{"formula": "AgLi4", "sg": "#87", "xc": "DFT (PBEsol)", "formation energy [eV per atom]": -0.1}
{"formula": "inverse Heusler CoFe2Ge", "xc": "RPA@PBEsol", "remark": "doubtful: it includes the strain energy of another functional's geometry", "formation energy [eV per atom]": -0.2}